With r2SCAN+rVV10//rev-vdW-DF2, we obtain for AlF2(a) → AlF(a) + F(a) on NiAl(110)-Al/Ni (remark: the same calculation in rev-vdW-DF2 missed its lab check) a forward barrier E_a,fwd, referenced to the adsorbed reactant of 0.95 eV.
With rev-vdW-DF2, we obtain for the breakup of surface-bound CH3N into surface-bound CH3 and N fragments on (021)-oriented, Si-terminated C49 TiSi2 (crystal axes chosen so that a < c < b) (remark: this method missed its lab check) a forward barrier E_a,fwd, referenced to the adsorbed reactant of 1.84 eV.
Calculations on the elementary step TiNBr* → TiBr* + N* over the TiN(100) facet terminated by both nitrogen and titanium with RPBE//rev-vdW-DF2 (remark: the saddle has no imaginary mode on a rigid slab) yield a forward barrier E_a,fwd, referenced to the adsorbed reactant of 3.29 eV.
Calculations on the elementary step CH2CHCH2* + * → CH2CHCH* + H* on Ir(211) with optB88-vdW//rev-vdW-DF2 (remark: the same calculation in rev-vdW-DF2 missed its lab check) yield a forward barrier E_a,fwd, referenced to the adsorbed reactant of 0.65 eV.
Calculations on H loss from cyclo[C(CH2CH3)CH2CH2CH2CHCH]* to the surface, giving cyclo[C(CH2CH3)CH2CH2CHCHCH]* + H*, on Ru(10-15) with optB88-vdW//rev-vdW-DF2 (remark: the same calculation in rev-vdW-DF2 missed its lab check) yield a forward barrier E_a,fwd, referenced to the adsorbed reactant of 0.41 eV.
With r2SCAN+rVV10//rev-vdW-DF2, we obtain for the reaction Al(Me-amd)(CH3)* → Al(CH3)* + Me-amd* on Ni(111) (Me-amd: N,N'-dimethylacetamidinate) (remark: the same calculation in rev-vdW-DF2 missed its lab check) a forward barrier E_a,fwd, referenced to the adsorbed reactant of 0.34 eV.
With r2SCAN+rVV10//rev-vdW-DF2, we obtain for the reaction Ni(dmap)2* → Ni(dmap)* + dmap* on Ni/Si-terminated NiSi(111) (dmap: 1-dimethylamino-2-propoxide) (remark: the same calculation in rev-vdW-DF2 missed its lab check; the surface itself rearranges; DFT didn't follow the whole path) a forward barrier E_a,fwd, referenced to the adsorbed reactant of 0.54 eV and a transition-state level on the energy profile, with the gas-phase reactant as zero of -2.47 eV.
With optB88-vdW//rev-vdW-DF2, we obtain for the decomposition of adsorbed Mo(N(CH3)2)4 to adsorbed Mo(CH3NCH2)(N(CH3)2)3 and adsorbed H on molybdenum (110) precovered with 14.3 silicon atoms per square nanometer (slab area 1.75 × 10⁻¹⁴ cm² per cell) (remark: the same calculation in rev-vdW-DF2 missed its lab check on clean surfaces' barriers; includes a transfer of charge that depends on the cell, and is probably overstated) a forward barrier E_a,fwd, referenced to the adsorbed reactant of 0.67 eV.
Calculations on dissociation of surface-bound cyclo[CH2CH2CH2CHCH] into cyclo[CH2CH2CHCHCH]* and H* on CoSi2(111) terminated by Si with optB88-vdW//rev-vdW-DF2 (remark: the same calculation in rev-vdW-DF2 missed its lab check) yield a forward barrier E_a,fwd, referenced to the adsorbed reactant of 0.76 eV and a transition-state level on the energy profile, with the gas-phase reactant as zero of 0.01 eV.
With RPBE//rev-vdW-DF2, we obtain for the reaction Ir(acac)* → Ir(CH3C(O)CHC(CH2)O)* + H* on Si-terminated IrSi(011) (axes b < a < c) (acac: acetylacetonate) a forward barrier E_a,fwd, referenced to the adsorbed reactant of 0.89 eV.
Calculations on H atom transfer from adsorbed CHOH to the Si-terminated TaSi2(10-12) surface, leaving HCO* with optB88-vdW//rev-vdW-DF2 (remark: the same calculation in rev-vdW-DF2 missed its lab check; the surface itself rearranges) yield a forward barrier E_a,fwd, referenced to the adsorbed reactant of 0.48 eV.
With optB88-vdW//rev-vdW-DF2, we obtain for the decomposition of adsorbed Si2H6 to adsorbed SiH3SiH2 and adsorbed H on silicon-terminated TiSi(210) (indexed with b < c < a) (remark: the same calculation in rev-vdW-DF2 missed its lab check; an adsorbate has partly split; the barrier may be far too high, as the path may not begin at the reactant's lowest pose) a forward barrier E_a,fwd, referenced to the adsorbed reactant of 0.48 eV.
With RPBE//rev-vdW-DF2, we obtain for the reaction cyclo[CH2CHCHCHCHCH]* → C6H6* + H* on Rh(111) precovered with 7.9 CO per nm² (1.01 nm² cell) a forward barrier E_a,fwd, referenced to the adsorbed reactant of 0.44 eV, a reverse activation barrier from the separately adsorbed products of 0.93 eV and a transition-state destabilization relative to the clean surface, both energies referenced to the gas (positive = less stable) of 1.81 eV.
With RPBE//rev-vdW-DF2, we obtain for the reaction cyclo[CH2CH2CH2CHCHCH]* → chd* + H* on Si-terminated Mo5Si3(110) (chd: 1,3-cyclohexadiene) a forward barrier E_a,fwd, referenced to the adsorbed reactant of 0.72 eV.
With RPBE//rev-vdW-DF2, we obtain for the elementary step CNH2* → CNH* + H* on Si-terminated MoSi2(10-11) (hexagonal phase) (remark: the barrier may be too low, as DFT didn't follow the whole path) a forward barrier E_a,fwd, referenced to the adsorbed reactant of 1.24 eV.
Calculations on the reaction CH3C(CH2)(CH3)N* → CH3C(CH2)CH3* + N* on N-terminated ε-TaN(10-11) with RPBE//rev-vdW-DF2 yield a forward barrier E_a,fwd, referenced to the adsorbed reactant of 0.60 eV.